Q: What does DFT-r2SCAN give for a neutral Se interstitial in BaSrSe2O6 (R-3, rhombohedral) (30-atom supercell, elemental reference states)?
A: The defect formation energy is 1.7 eV.

Q: What does DFT-r2SCAN give for neutral B on the Pt site (6-fold site) in BaLaPt8B2 (P6/mmm, hexagonal) (36-atom supercell, elemental reference states)?
A: The defect formation energy is 1.8 eV.